crystal & space group & method & calculated band gap [eV] & measured \\
\hline
palladium antimonide & F$\bar{4}$3m & SCAN & 0.00 & PdSb (B8_1, P63/mmc): band gap = 0 eV (a metal, no gap) \\